Calculated properties

We ran r²SCAN on Fr2PuO4 (space group #139) and found that its mean atomic volume is 22 Å³/atom.

We ran r²SCAN on V3NiP4 (space group Pm) and found that its mean atomic volume is 13 Å³/atom.